MgRh2PdC (space group P4/mmm, No. 123)
functional: r2SCAN
free-carrier plasma frequency: 2.27 eV
r.m.s. Fermi speed: 4.13 ×10⁵ m/s
product of resistivity and mean free path: 46.7 ×10⁻¹⁶ Ω m²
lowest Drude plasma frequency: 2.10 eV
ωp,max: 2.57 eV
ρλ product along the best axis: 45.6 ×10⁻¹⁶ Ω m²

Ca2ZnGa7 (space group P-4m2)
functional: r2SCAN
free-carrier plasma frequency: 4.91 eV
r.m.s. Fermi speed: 9.20 ×10⁵ m/s
product of resistivity and mean free path: 20.0 ×10⁻¹⁶ Ω m²
lowest Drude plasma frequency: 2.56 eV
ωp,max: 5.73 eV
ρλ product along the best axis: 15.1 ×10⁻¹⁶ Ω m²

Ta2Cr2CoNi (space group Amm2)
functional: r2SCAN
free-carrier plasma frequency: 2.24 eV
r.m.s. Fermi speed: 1.66 ×10⁵ m/s
product of resistivity and mean free path: 18.0 ×10⁻¹⁶ Ω m²
lowest Drude plasma frequency: 2.19 eV
ωp,max: 2.34 eV
ρλ product along the best axis: 15.9 ×10⁻¹⁶ Ω m²

Ba4Au (space group I41/amd, No. 141)
functional: r2SCAN
free-carrier plasma frequency: 1.32 eV
r.m.s. Fermi speed: 1.74 ×10⁵ m/s
product of resistivity and mean free path: 54.0 ×10⁻¹⁶ Ω m²
lowest Drude plasma frequency: 1.27 eV
ωp,max: 1.42 eV
ρλ product along the best axis: 50.4 ×10⁻¹⁶ Ω m²

Ti6IrZn5 (space group Cmmm, No. 65)
functional: r2SCAN
free-carrier plasma frequency: 2.14 eV
r.m.s. Fermi speed: 2.16 ×10⁵ m/s
product of resistivity and mean free path: 24.5 ×10⁻¹⁶ Ω m²
lowest Drude plasma frequency: 1.92 eV
ωp,max: 2.47 eV
ρλ product along the best axis: 19.3 ×10⁻¹⁶ Ω m²

La2MnNi3Sb4 (space group P-4m2, No. 115)
functional: r2SCAN
free-carrier plasma frequency: 2.29 eV
r.m.s. Fermi speed: 3.44 ×10⁵ m/s
product of resistivity and mean free path: 38.0 ×10⁻¹⁶ Ω m²
lowest Drude plasma frequency: 1.60 eV
ωp,max: 2.57 eV
ρλ product along the best axis: 32.7 ×10⁻¹⁶ Ω m²

MnPt3Zn2 (space group P4/mmm, No. 123)
functional: r2SCAN
free-carrier plasma frequency: 4.51 eV
r.m.s. Fermi speed: 6.85 ×10⁵ m/s
product of resistivity and mean free path: 17.7 ×10⁻¹⁶ Ω m²
lowest Drude plasma frequency: 4.05 eV
ωp,max: 5.32 eV
ρλ product along the best axis: 13.4 ×10⁻¹⁶ Ω m²

Ta2Nb2Tc (space group I4/mmm)
functional: r2SCAN
free-carrier plasma frequency: 6.69 eV
r.m.s. Fermi speed: 6.41 ×10⁵ m/s
product of resistivity and mean free path: 7.39 ×10⁻¹⁶ Ω m²
lowest Drude plasma frequency: 5.35 eV
ωp,max: 7.27 eV
ρλ product along the best axis: 6.20 ×10⁻¹⁶ Ω m²

MnRh6SiAs3 (space group P-6m2, No. 187)
functional: r2SCAN
free-carrier plasma frequency: 3.13 eV
r.m.s. Fermi speed: 3.74 ×10⁵ m/s
product of resistivity and mean free path: 19.9 ×10⁻¹⁶ Ω m²
lowest Drude plasma frequency: 3.09 eV
ωp,max: 3.15 eV
ρλ product along the best axis: 19.5 ×10⁻¹⁶ Ω m²

Pt7In3 (space group C2/m, No. 12)
functional: r2SCAN
free-carrier plasma frequency: 3.61 eV
r.m.s. Fermi speed: 4.03 ×10⁵ m/s
product of resistivity and mean free path: 17.2 ×10⁻¹⁶ Ω m²
lowest Drude plasma frequency: 2.88 eV
ωp,max: 4.38 eV
ρλ product along the best axis: 13.7 ×10⁻¹⁶ Ω m²

CaMg2In3 (space group P63/mmc)
functional: r2SCAN
free-carrier plasma frequency: 4.47 eV
r.m.s. Fermi speed: 7.26 ×10⁵ m/s
product of resistivity and mean free path: 19.5 ×10⁻¹⁶ Ω m²
lowest Drude plasma frequency: 3.74 eV
ωp,max: 4.79 eV
ρλ product along the best axis: 17.7 ×10⁻¹⁶ Ω m²

ScAg3 (space group Pmmn, No. 59)
functional: r2SCAN
free-carrier plasma frequency: 4.52 eV
r.m.s. Fermi speed: 5.65 ×10⁵ m/s
product of resistivity and mean free path: 14.5 ×10⁻¹⁶ Ω m²
lowest Drude plasma frequency: 3.67 eV
ωp,max: 5.04 eV
ρλ product along the best axis: 11.7 ×10⁻¹⁶ Ω m²